{"compound": "ordered Mg0.5Cd0.5SO4", "space_group": "Amm2, #38", "method": "LDA", "remark": "doubtful: it includes the strain energy of another functional's geometry", "mixing enthalpy with respect to Cmcm MgSO4 and Cmcm CdSO4 [meV atom⁻¹]": 14.40}